Computed values

## an O vacancy with added N near the interface of amorphous HfO2 on amorphous In2O3, 1.0 Å into the amorphous HfO2 from interface 1
HISS results
remark: one site in one model; a metastable level in HSE06; the defect moves or rebonds away from this site; includes a wider rearrangement of the stack; the same calculation in HSE06 missed its lab check
E(+4/+3) − E_V, with E_V of amorphous In₂O₃: 1.85 eV